Ni2BaP4 [I4/mmm] | r²SCAN | formation energy from the elements -0.8 eV atom⁻¹